Simulation summary

SevenNet-l3i5 (machine-learned potential) predicts that monoclinic Sc2TaNbO8 in P2 has a GH of 63.95 GPa, a Hill-averaged Young's modulus of 170.4 GPa, a largest normal-mode wavenumber at the simulation cell's Brillouin-zone center of 793.5 1/cm, a Poisson's ratio (Voigt–Reuss–Hill average) of 0.332, a longitudinal sound speed in the polycrystalline material of 6.711 km/s and a vt (polycrystal) of 3.364 km/s.
r²SCAN gives hexagonal zinc(II) sulfide a computed widest DOS gap near the Fermi level EF of 2.788 eV and a computed ε(lowest unoccupied) − ε(highest occupied) of 2.788 eV. In the lab, it shows a band gap of 3.91 eV (2H, 2 K, gap at Gamma).
revPBE+D3(BJ) predicts that the (100) surface of beta-gallia in C2/m (17.9 Å film) (remark: doubtful: it includes the strain energy of another functional's geometry) has a surface energy γ of 0.8 J/m².
r²SCAN gives a neutral Al vacancy in Nb3AlC2 in P63/mmc (48-atom cell) a D(E) averaged from about 0.4 eV below to about 0.4 eV above EF of 0.338 states/eV per atom.
GGA-PBEsol predicts that rhombohedral PbCdTe2 in R-3m (remark: without LO-TO splitting) has an ω_max(Γ) of 111 1/cm.
GGA-PBE predicts that F on the N site (FN) in rock-salt zirconium mononitride (1 in 16) has a lattice parameter a of 4.604 Å, an average nearest-neighbor distance at the 6-coordinate dopant site of 2.489 Å and a ΔV/V (per-atom volumes) of 1.283 %.
MACE-MPA-0 (machine-learned potential) predicts that cubic ordered NaBr0.75Cl0.25 in Pm-3m has a B0 of 20 GPa.
LAK predicts that Zn substituting for Al in zinc-blende AlAs in F-43m (1 in 16) (remark: doubtful: it includes the strain energy of another functional's geometry) has a ΔE_sub of 1.3 eV.
optB86b-vdW gives Cd substituting for Al (site 2 of 3) in Ga5Al3Se8 in P3m1 (16.7% Cd) (remark: doubtful) a total spin moment ms of the cell of 0.164 μB and a largest atomic spin magnetic moment of 0.034 μB.
GGA-PBE gives the (110) surface of rock-salt tin(II) selenide in Fm-3m (10.6 Å film) a work function Φ of 3.8 eV. Measurements on SnSe (Pnma) find a work function of 3.9 eV.
r²SCAN predicts that Sn on the In site (SnIn) in tetragonal ordered Sc0.8In0.2N in I4/m (1 in 4) has a lattice parameter a of 7.172 Å, a c-axis length of 4.539 Å, an average nearest-neighbor distance at the 6-coordinate dopant site of 2.244 Å and a ΔV/V (per-atom volumes) of -0.381 %.
r²SCAN predicts that Y on the Ce site (YCe) in tetragonal CeCo2Si2 in I4/mmm (1 in 5) has a ΔE_sub of -0.5 eV.
GGA-PBE predicts that orthorhombic Hf3Zr2Sn in Pmm2 has a D(E) averaged from about 0.4 eV below to about 0.4 eV above EF of 0.901 states/eV per atom.
r²SCAN gives a neutral O-site vacancy (VO) in layered LiTiO2 (28-atom cell) a D(E) averaged from about 0.4 eV below to about 0.4 eV above EF of 0.386 states/eV per atom.
SevenNet-l3i5 (machine-learned potential) gives a neutral In-on-Ga antisite in InGaZnO4 in R3m (28-atom cell, from the pure elements) a formation energy E_f of 1.2 eV.
r²SCAN gives a neutral native Cd interstitial (Cd(i)) in wurtzite cadmium(II) sulfide in P63mc (36-atom cell) a computed widest DOS gap near the Fermi level EF of 0.949 eV and a computed ε(lowest unoccupied) − ε(highest occupied) of 0.000 eV. When undoped CdS (P63mc) is measured, the band gap is 2.4 eV (bulk).
GGA-PBEsol gives a neutral Sb-site vacancy (v(Sb)) in cubic VCoSb in F-43m (24-atom cell) an avg. 1NN radial relaxation around the defect (+ outward, − inward) of -0.110 Å and a greatest distance moved by any host atom of 0.167 Å.
RPBE gives the (001) surface of ReSTe in F-43m (15.2 Å film) (remark: doubtful: it includes the strain energy of another functional's geometry) a surface energy γ of 0.4 J/m².
r²SCAN gives MgZn4SSe4 in R3m a lattice parameter a of 4.000 Å and a c-axis length of 49.24 Å.
revPBE predicts that monoclinic Sr2SbVO6 in Pm has an atomic volume of 17 Å^3/atom.
PBE+D3(BJ) gives As on the Se site (AsSe) (site 3 of 3) in trigonal ordered MoS1.25Se0.75 in P3m1 (1 in 9) a computed ε(lowest unoccupied) − ε(highest occupied) of 0.000 eV.
GGA-PBEsol predicts that neutral Al on the In site (AlIn) (next to 4 Al, 4 In and 4 Zr) in tetragonal ordered ZrIn1.5Al1.5 in P-4m2 (32-atom cell) has a D(E) averaged from about 0.4 eV below to about 0.4 eV above EF of 0.486 states/eV per atom.
GGA-PBEsol gives neutral Se on the Te site (SeTe) (site 2 of 4) in monoclinic SnGe4SeTe4 in Cm (30-atom cell, from the pure elements) (remark: doubtful: it includes the strain energy of another functional's geometry) a formation energy E_f of 0.0 eV.
HSE06 predicts that a nanosheet of orthorhombic NaSbSeTe in Pmn21 (1 layer) has an ionization potential (IP) of 4.8 eV.
PBEsol+D3 gives the (11-20) surface of InAlN2 in P3m1 (10.0 Å film) an ionization potential (IP) of 5.3 eV.
LDA gives tetragonal dinickel boride in I4/mcm a D(E) averaged from about 0.4 eV below to about 0.4 eV above EF of 0.646 states/eV per atom.
r²SCAN gives gallium(III) arsenide (remark: doubtful: it includes the strain energy of another functional's geometry) a ΔEf of -0.4 eV per atom. When it is measured, the formation enthalpy is -71 kJ/mol (298 K).
r²SCAN gives Cl on the O site (ClO) (3-fold site) in rhombohedral LaTi2BiO6 in R32 (1 in 18) a D(E) averaged from about 0.4 eV below to about 0.4 eV above EF of 0.439 states/eV per atom.
GGA-PBEsol gives a (0001) film of Cu3Sn (about 8 Å thick, with Ir for the outermost Sn) a work function Φ of 5.0 eV.
GGA-PBE gives a neutral V-on-Co antisite in VCoSi in F-43m (24-atom cell, from the pure elements) a formation energy E_f of 4.1 eV.
HSE06@PBE gives the (100) surface of tetragonal BaZnAsF in P4/nmm (6.3 Å film) an ionization potential (IP) of 3.9 eV.
PET-OMAD-S (machine-learned potential) predicts that Ta3Ge5Si in C2 has a lowest Γ-point phonon frequency excluding acoustic modes (imaginary reported as negative) of 100.3 1/cm.